crystal, system, theory, remark, nuclear quadrupole interaction constant C_Q(¹¹⁵In) [MHz]
amorphous In-Ga mixed oxide with a molar In-to-Ga ratio of 1:1, "In atom (bonded to 6 O; 3.54 Å from the defect) at an O vacancy holding two H (charge +2; as one H on metal and a hydroxyl; the missing O was bonded to 2 In and 1 Ga; nearest metals Ga at 1.8 Å, In at 2.3 Å, In at 2.9 Å, In at 3.7 Å and Ga at 3.7 Å)", HSE06 on r2SCAN geometries, "such values missed their lab check, which had only other elements; a learned potential made the glass", 183